## P42/nmc tetragonal Hf0.5Zr0.5O2, Ba on 3.12% of cation sites, compensating O vacancies on 1.56% of O sites, clamped to the polar phase's (111) plane at -3% biaxial strain, in its own lowest orientation, one quasi-random Zr16Hf15BaO63 cell
DFT (PBEsol) results
remark: not checked against measurements; the tetragonal cell is distorted, and is tetragonal only on average
orientationally averaged ε_∞: 5.14

## Ce-doped t-ZrO2 (P42/nmc) at 12.5% of cation sites, with dopants filling successive neighbouring cation planes perpendicular to the polar-phase b axis, stress-free, Zr28Ce4O64 cell
DFT (LDA) results
remark: not checked against measurements
orientationally averaged ε_∞: 5.89

## lanthanum and germanium co-doped monoclinic Hf0.5Zr0.5O2 (P21/c) on 6.25% and 3.12% of cation sites respectively, with 1.56% of O sites vacant for charge compensation, stress-free, one quasi-random Zr15Hf14La2GeO63 cell
hybrid DFT (HSE06) results
remark: not checked against measurements
orientationally averaged ε_∞: 4.36

## polar orthorhombic (Pca21) HfO2 with Pb on 3.12% of the cation sites and compensating vacancies on 1.56% of the O sites, stress-free, one quasi-random Hf31PbO63 cell
DFT (PBEsol) results
remark: not checked against measurements
orientationally averaged ε_∞: 5.22

## La,Si-codoped polar orthorhombic (Pca2_1) HfO2 with La on 6.25% and Si on 3.12% of the cation sites and compensating vacancies on 1.56% of the O sites, stress-free, one quasi-random Hf29La2SiO63 cell
hybrid DFT (HSE06) results
remark: not checked against measurements; a more distorted form of the stress-free polar phase is lower
orientationally averaged ε_∞: 4.32

## monoclinic (P21/c) Hf0.5Zr0.5O2 with Bi on 18.8% of the cation sites and compensating vacancies on 4.69% of the O sites, stress-free, one quasi-random Hf13Zr13Bi6O61 cell
DFT (r2SCAN) results
remark: not checked against measurements
orientationally averaged ε_∞: 4.93

## ZrO2 with the monoclinic P21/c structure, Mn acceptors on 9.38% of the cation sublattice, O-site vacancies (4.69%) providing charge compensation, stress-free, one quasi-random Zr29Mn3O61 cell
r2SCAN+rVV10 results
remark: not checked against measurements
orientationally averaged ε_∞: 4.82

## P42/nmc ZrO2 containing 3.12 cation% Ca, compensating O vacancies on 1.56% and further uncompensated O vacancies on 3.12% of the O sites, stress-free, one quasi-random Zr31CaO61 cell
DFT (LDA) results
remark: not checked against measurements
orientationally averaged ε_∞: 6.18

## polar orthorhombic (Pca21) Hf0.5Zr0.5O2 with Mn on 9.38% of the cation sites and compensating vacancies on 4.69% of the O sites, stress-free, one quasi-random Zr15Hf14Mn3O61 cell
hybrid DFT (HSE06) results
remark: not checked against measurements
orientationally averaged ε_∞: 4.46

## polar orthorhombic (Pca21) ZrO2 with Be on 3.12% of the cation sites and compensating vacancies on 1.56% of the O sites, stress-free, one quasi-random Zr31BeO63 cell
DFT (LDA) results
remark: not checked against measurements
orientationally averaged ε_∞: 5.40

## ZrO2 with the monoclinic P21/c structure, Er acceptors on 12.5% of the cation sublattice, O-site vacancies (3.12%) providing charge compensation, stress-free, one quasi-random Zr28Er4O62 cell
hybrid DFT (HSE06) results
remark: not checked against measurements
orientationally averaged ε_∞: 4.37

## germanium-doped tetragonal Hf0.5Zr0.5O2 (P42/nmc) with 6.25% of cation sites taken by Ge and 1.56% of O sites empty without charge compensation, stress-free, one quasi-random Hf15Zr15Ge2O63 cell
DFT (PBEsol) results
remark: not checked against measurements
orientationally averaged ε_∞: 5.39